Simulation summary

compound, space group, case, theory, remark, semilocal ionization energy [eV], E_vac − E_CBM (semilocal DFT) [eV]
barium tantalum oxide Ba2Ta2O7, Cmcm, "(010)-oriented surface, atoms: as cut", r2SCAN, -, 4.63, 1.11
Rb2CuP, Cmcm, (100) surface, r2SCAN+rVV10, -, 1.27, -0.02
(0001) LiCaTeI surface, P-3m1, against: InP, r2SCAN+rVV10, -, 6.22, 3.07
thallium silver thorium sulfide TlAgThS3, Cmcm, (010)-oriented surface, r2SCAN, -, 5.24, 2.87
Ba6Ga2TeO12, Fmmm, (001) surface, r2SCAN+rVV10, -, 3.33, 0.38
bismuth scandium oxide BiScO4, P2/c, (11-1)-oriented surface, r2SCAN+rVV10, a learned potential puts a cut that couldn't be used 0.09 J/m² lower, 7.74, 6.02
(10-10) Ge3Si3AsN7 surface, P31c, -, r2SCAN, -, 5.75, 2.51
Hg2(S2)(SO4), P21/m, (10-1)-oriented surface, r2SCAN+rVV10, the crystal distorts in a learned potential, 7.12, 4.88
(100) InPS4 surface, I-4, -, r2SCAN, -, 6.69, 3.83
(11-20) Ba2BiSbO6 surface, R-3, -, r2SCAN, -, 5.16, 2.82
Si15C13O4, I-4m2, (001) surface, r2SCAN+rVV10, -, 6.53, 4.54
(10-11) CdAs2O6 surface, P-31m, -, r2SCAN+rVV10, -, 8.51, 5.43
(110) MgPo surface, F-43m, atoms: as cut, r2SCAN+rVV10, -, 5.00, 3.27
Ba2PCl, R-3m, (0001) surface, r2SCAN+rVV10, about 0.7 eV less on a face of like energy, 4.10, 2.77